DFT results

(11-20) InPd$_{2}$Sr surface (P6$_{3}$/mmc, hexagonal), 9.2 Å thin film
functional: r2SCAN meta-GGA
surface energy: 0.93 J/m²

W3RuIr2 (P4/mmm), (101) surface, 5.4 Å film
functional: TM
remark: doubtful: it includes the strain energy of another functional's geometry
surface energy: 3.60 J/m²

(001) PdTiSi surface (Pnma, orthorhombic), 11.0 Å thin film
functional: MACE-MPA-0 (machine-learned potential)
surface energy: 2.05 J/m²

(11-20) Ga$_{2}$ZnPd$_{2}$Y surface (P-3m1, trigonal), 8.5 Å thin film
functional: mBEEF
remark: doubtful: it includes the strain energy of another functional's geometry
surface energy: 1.25 J/m²